Simulation summary

| crystal | symmetry | system | method | average outward relaxation of the first-neighbor shell around the defect [Å] | largest displacement of a host atom [Å] |
|---|---|---|---|---|---|
| Cr$_2$Ti$_4$C$_3$N$_3$ | P3m1 | neutral Ti-on-Cr antisite (next to 3 C and 3 N), 48-site supercell | DFT (r2SCAN) | 0.010 | 0.058 |
| Ga$_7$Pt$_4$Sr$_3$ | P$\bar{1}$ | neutral Ga vacancy defect (5-fold site), 28-site supercell | DFT (r2SCAN) | 0.187 | 0.473 |
| Cu$_3$AsSe$_4$ | Pmn2$_1$ | neutral Cu-on-As antisite, 32-site supercell | DFT (r2SCAN) | -0.060 | 0.085 |
| V$_2$Nb$_3$CN$_4$ | P3m1 | neutral N vacancy defect (site 2 of 4), 40-site supercell | DFT (r2SCAN) | 0.039 | 0.098 |
| Hg$_3$BeTe$_4$ | P$\bar{4}$3m | neutral Hg vacancy defect, 32-site supercell | DFT (r2SCAN) | -0.252 | 0.274 |
| CrRh2Co | I4/mmm | neutral Rh-on-Cr antisite, 32-atom cell | DFT (r2SCAN) | -0.004 | 0.064 |
| ZnNi$_2$Ca$_2$ | Immm | neutral Ni vacancy defect, 40-site supercell | DFT (r2SCAN) | 0.051 | 0.337 |
| SnGe$_3$ | R$\bar{3}$m | neutral Sn-on-Ge antisite (site 3 of 3), 32-site supercell | DFT (r2SCAN) | 0.115 | 0.140 |
| GaMg$_6$O$_8$ | Fm$\bar{3}$m | neutral O vacancy defect (5-fold site), 30-site supercell | DFT (r2SCAN) | 0.178 | 0.197 |
| Nb$_2$ZrP | Cmcm | neutral P-on-Nb antisite, 24-site supercell | DFT (r2SCAN) | -0.032 | 0.274 |
| Ca3SbBr3 | Pm-3m | neutral Sb vacancy, 28-atom cell | DFT-PBEsol | -0.030 | 0.057 |
| GaNiCe | P$\bar{6}$2m | neutral Ga vacancy defect, 27-site supercell | DFT (r2SCAN) | 0.027 | 0.232 |
| Pt$_4$ScMgSi$_2$ | Amm2 | neutral Mg-on-Si antisite (9-fold site), 24-site supercell | DFT (r2SCAN) | 0.081 | 0.142 |
| Rh$_3$Ta$_2$ | Fdd2 | neutral Rh vacancy defect (site 1 of 2), 30-site supercell | DFT (r2SCAN) | -0.040 | 0.098 |
| BiK$_3$O$_4$ | P$\bar{1}$ | neutral O vacancy defect (site 1 of 4), 32-site supercell | hybrid DFT (HSE06) | -0.126 | 0.697 |
| Ga5AlPSb5 | P1 | neutral Al-on-Sb antisite (site 2 of 5), 24-atom cell | DFT (r2SCAN) | -0.102 | 0.137 |
| Al$_3$Ru$_4$B$_2$ | P4/mmm | neutral Al vacancy defect (next to 8 Ru), 36-site supercell | DFT (r2SCAN) | -0.026 | 0.062 |
| GaAlAsSb | Pmm2 | neutral Ga vacancy (site 1 of 3), 24-atom cell | DFT (r2SCAN) | -0.001 | 0.380 |
| CdZn2SeTe2 | C222 | neutral Se-on-Te antisite, 24-atom cell | DFT (r2SCAN) | -0.130 | 0.141 |
| La2Ir3Ga | R-3m | neutral La vacancy, 24-atom cell | DFT (r2SCAN) | -0.060 | 0.805 |
| ThFe2Ge2 | I4/mmm | neutral Th vacancy, 25-atom cell | DFT-PBEsol | 0.005 | 0.072 |
| FrRbMnF6 | F-43m | neutral Fr vacancy, 36-atom cell | DFT (r2SCAN) | 0.044 | 0.051 |
| Rh$_4$La$_2$MgSi$_3$ | P$\bar{4}$m2 | neutral Si vacancy defect (5-fold site), 30-site supercell | DFT (r2SCAN) | 0.067 | 0.303 |
| ZrHfCSb | P6$_3$mc | neutral Sb-on-Hf antisite, 32-site supercell | DFT (r2SCAN) | 0.134 | 0.135 |